At the r2SCAN level, CdMn$_3$Te$_4$ in P$\bar{4}$m2, tetragonal shows a largest atomic moment of 4.37 μB, a magnetisation of 0.00 T and a lead of parallel spins over the best other order of -83 meV per magnetic atom.
At the r2SCAN level, In$_4$K$_2$O$_7$ in P$\bar{3}$1m, trigonal shows a computed band gap of 2.07 eV.